Computed values

- tetragonal (P42/nmc) Hf0.5Zr0.5O2 with La on 3.12% of the cation sites, Al on 3.12% of the cation sites and compensating vacancies on 1.56% of the O sites, stress-free, one quasi-random Hf15Zr15LaAlO63 cell: r²SCAN+rVV10 (remark: the tetragonal cell is distorted, and is tetragonal only on average; the cell is held, and may deform if free) effective polar-mode frequency 235 cm^-1
- La-doped, O-deficient Pca2_1 Hf0.5Zr0.5O2 with La on 6.25% of cation sites and O vacancies on 1.56% (charge-compensating) plus 1.56% (uncompensated) of the O sites, zero stress, one Hf15Zr15La2O62 special quasirandom structure (SQS): r²SCAN+rVV10 (remark: the gap is narrow, which makes responses unsure) effective polar-mode frequency 298 cm^-1
- tetragonal (P42/nmc) HfO2 with Y on 6.25% of the cation sites and compensating vacancies on 1.56% of the O sites, with the dopants filling adjacent cation planes in turn, normal to the polar phase's c axis, stress-free, Hf30Y2O63 cell: r²SCAN+rVV10 (remark: the cell is held, and may deform if free) effective polar-mode frequency 172 cm^-1
- tetragonal (P42/nmc) Hf0.5Zr0.5O2 doped with 6.25 at.% Si (cation basis), zero stress, one Hf15Zr15Si2O64 special quasirandom structure (SQS): r²SCAN+rVV10 (remark: the tetragonal cell is distorted, and is tetragonal only on average; the cell is held, and may deform if free) effective polar-mode frequency 189 cm^-1
- tetragonal (P42/nmc) HfO2 with Ti on 12.5% of the cation sites, stress-free, one quasi-random Hf28Ti4O64 cell: r²SCAN+rVV10 (remark: the tetragonal cell is distorted, and is tetragonal only on average; the cell is held, and may deform if free; the atoms moved further after the cell was relaxed, which leaves some stress) effective polar-mode frequency 196 cm^-1
- tetragonal (P42/nmc) HfO2 doped with 3.12 at.% Si (cation basis), zero stress, one Hf31SiO64 special quasirandom structure (SQS): r²SCAN+rVV10 (remark: the cell is held, and may deform if free) effective polar-mode frequency 159 cm^-1
- Li and Nb co-doped wurtzite GaN (16.7% and 16.7% of cation sites, respectively), zero stress, one Ga32Li8Nb8N48 special quasirandom structure (SQS): r²SCAN+rVV10 (remark: the gap is narrow, which makes responses unsure) effective frequency of polar phonons polarised perpendicular to c 487 cm^-1, effective frequency of polar phonons polarised along c 399 cm^-1
- Cd-doped wurtzite ZnO with Cd on 50% of cation sites, zero stress, one Zn24Cd24O48 special quasirandom structure (SQS): r²SCAN+rVV10 (remark: the gap is narrow, which makes responses unsure) effective frequency of polar phonons polarised perpendicular to c 372 cm^-1, effective frequency of polar phonons polarised along c 338 cm^-1
- Hf0.5Zr0.5O2, tetragonal, S.G. P42/nmc, cation sites 3.12% Mg and 3.12% W, zero stress, one Hf15Zr15MgWO64 special quasirandom structure (SQS): r²SCAN+rVV10 (remark: the cell is held, and may deform if free) effective polar-mode frequency 143 cm^-1
- tetragonal (P42/nmc) Hf0.5Zr0.5O2 with La on 3.12% of the cation sites, Gd on 3.12% of the cation sites and compensating vacancies on 1.56% of the O sites, stress-free, one quasi-random Hf15Zr15LaGdO63 cell: r²SCAN+rVV10 (remark: the tetragonal cell is distorted, and is tetragonal only on average; the cell is held, and may deform if free) effective polar-mode frequency 225 cm^-1